Simulation summary

A (1 1 1) slab of antifluorite Mg2Sn (Fm-3m, no. 225) (7.8 Å film) was studied in DFT-PBEsol, where its γ_surf equals 0.52 J/m^2. Within DFT-PBEsol, a (0 1 0) slab of ordered Zr0.5Ti0.5O2 (P21/m, no. 11) (5.4 Å film) is found to have a γ_surf of 1.11 J/m^2. Within DFT-PBEsol, the (11-20) surface of In2Ga2AlP5 (R3m) (4.0 Å film) is found to have a γ_surf of 0.62 J/m^2. A (11-20) slab of Ag2Ba2CS (P-6m2, no. 187) (4.3 Å film) was studied in DFT-PBEsol, where its γ_surf equals 0.46 J/m^2. Within DFT-PBE, a (11-20) slab of ordered Mg0.5Zn0.5Se (P3m1, no. 156) (8.3 Å film) is found to have a γ_surf of 0.32 J/m^2. The (001) surface of Mg2ZnO3 (Immm) (4.5 Å film) was studied in SevenNet-0+D3(BJ) (machine-learned potential), where its γ_surf equals 2.64 J/m^2. Within DFT-PBE, a (11-20) slab of ordered CdSe0.5Te0.5 (P3m1, no. 156) (6.7 Å film) (remark: doubtful: it includes the strain energy of another functional's geometry) is found to have a γ_surf of 0.19 J/m^2. Within DFT (LDA), a (11-20) slab of ordered Ga0.5Al0.5Sb (R3m, no. 160) (4.3 Å film) is found to have a γ_surf of 0.58 J/m^2. Within EAM (force field), a (1 1 1) slab of Al3Cu (Pm-3m, no. 221) (9.1 Å film) is found to have a γ_surf of 1.09 J/m^2. A (1 1 1) slab of Cl6Tl2W (Fm-3m, no. 225) (17.4 Å film) was studied in DFT (LDA) (remark: doubtful: it includes the strain energy of another functional's geometry), where its γ_surf equals 0.14 J/m^2. Within DFT (LDA), a (1 1 0) slab of Al2NiRu (P4/mmm, no. 123) (6.3 Å film) (remark: doubtful: it includes the strain energy of another functional's geometry) is found to have a γ_surf of 2.45 J/m^2. A (11-20) slab of trigonal Ge2Sr (10.3 Å film) was studied in DFT (r2SCAN), where its γ_surf equals 0.64 J/m^2.